HfFe4Zr [F-43m], -1% uniaxial strain along [001] / HSE06 / net spin moment: 1.31 μB per atom
Cs2USe4 (cesium uranium selenide) [I4/mmm] / SevenNet-0 (machine-learned potential) (remark: without LO-TO splitting) / top zone-centre optical mode: 235 cm-1
Ca3Fe2O5Cl2 [I4/mmm] / r2SCAN-L / DOS within ~0.4 eV of EF: 0.299 states/eV per atom / spin polarization near the Fermi level: -31.11 % / largest atomic spin magnetic moment: 3.438 μB
intermetallic Fe2Ru9Cu [P4/mmm] / PBEsol / net spin moment: 0.09 μB per atom
Mo3Ir2 [P4/mmm] / SOGGA11 / ΔEf: -0.21 eV atom⁻¹
ordered Cd0.8Zn0.2S0.2Te0.2Se0.6 [C2] / r2SCAN / length of lattice vector a: 6.062 Å / length of lattice vector b: 30.48 Å / unit cell dimension c: 6.070 Å / D_calc: 5.399 g/cc / mean nearest-neighbor separation: 2.590 Å / β (conventional cell): 90.16 degrees
intermetallic HfWMn4 [F-43m], +3% [111] uniaxial strain / r2SCAN / elastic strain energy: 9.535 meV atom⁻¹ / uniaxial stress σ (positive in tension): 7.574 GPa
intermetallic MnNiAl2 [P4/mmm] / LDA / DOS within ~0.2 eV of EF: 0.503 states/eV per atom / ⟨vF⟩: 3.982 10⁵ m/s / spin polarization near the Fermi level: -22.42 % / largest atomic spin magnetic moment: 2.209 μB
intermetallic Ba5Ga5Sn [P-6m2], under biaxial strain of +2.4% in the (0001) plane, other dimensions fixed / r2SCAN / DOS within ~0.4 eV of EF: 0.355 states/eV per atom / elastic strain energy: 8.312 meV atom⁻¹ / mean biaxial stress (tension positive): 1.612 GPa
CaScAu [P-62m] / LDA / DOS within ~0.2 eV of EF: 1.135 states/eV per atom
Mo2VReTe8 (molybdenum vanadium rhenium telluride) [Imm2], under biaxial strain of +1% in the (010) plane / HSE06 / calculated band gap: 0.78 eV
MnFeCo2Ni [Fmm2], -2.4% biaxial strain in the (001) plane / PBEsol / DOS within ~0.2 eV of EF: 1.459 states/eV per atom / spin polarization near the Fermi level: -19.47 % / largest atomic spin magnetic moment: 2.167 μB / elastic strain energy: 17.60 meV atom⁻¹ / mean biaxial stress (tension positive): -11.73 GPa